Within r²SCAN + dilute-defect thermodynamics, orthorhombic Al2Ti (#65) (off-stoichiometric with 0.2 at% extra Ti, axes chosen so that a < b) (remark: this method missed its lab check on diffusion in compounds; a lower path may exist; may not be converged with the cell's size; uses lower magnetic states in which it wasn't relaxed) is found to have an E_a,eff for Ti_i-mediated diffusion along [001] at 300 °C (formation + migration) of 4.86 eV.